Calculated properties

Within DFT (r2SCAN), the (01-1) facet of LaAlBr6 (P-1, No. 2) (remark: perhaps lowered by a distortion) is found to have a surface energy γ of 0.09 J m-2.
Within hybrid DFT (HSE06), alpha-Hg3S2Cl2 is found to have a theoretical electronic band gap of 3.16 eV. Experiment gives Hg3S2Cl2 (I213) a band gap of 2.56 eV (indirect).
Within vdW-DF-cx, TaSeBr (C2/m) (no spin) is found to have an average volume per atom of 23.0 Å³/atom.
Within r2SCANh, Be11NiSe12 (Fdd2) is found to have a theoretical electronic band gap of 1.62 eV.
PtSb2(PO4)2(P2O7)2 (R-3, No. 148) was studied in r2SCAN+rVV10, where its mass per unit volume equals 4.16 g/cm3.
Within r2SCAN+rVV10, MoGa31Sn8Sb16Te7I (Cm, No. 8) (remark: the magnetic order is undecided) is found to have a net magnetization of 0.00 Bohr magnetons per atom.
Within r2SCAN+rVV10, MoBS3 (P-3m1, No. 164) is found to have a G of 42 GPa and a Young's modulus of 102 GPa.
MgHgZn2Te4 (I-42m, No. 121) was studied in r2SCAN+rVV10, where its mass per unit volume equals 5.81 g/cm3, its energy above the convex hull of competing phases equals 18 meV/atom and its cohesion energy equals 2.54 eV atom⁻¹.
Sc9Mg3O2 (P-3m1) was studied in DFT (r2SCAN), where its mass per unit volume equals 3.04 g/cm3, its energy above the convex hull of competing phases equals 36 meV/atom, its cohesion energy equals 4.28 eV atom⁻¹ and its electronic density of states at the Fermi level N(E_F) equals 0.83 per eV per atom.
Within r2SCAN+U, CuCrO2 (R-3m) is found to have a mass per unit volume of 5.60 g/cm3 and an energy above the convex hull of competing phases of -59 meV/atom.
Ag2GeS2 (C2/m) was studied in hybrid DFT (HSE06), where its formation enthalpy equals -0.24 eV atom⁻¹.
Zr12Si8SeS3 (P-1, No. 2) was studied in DFT (r2SCAN), where its net magnetization equals 0.00 Bohr magnetons per atom.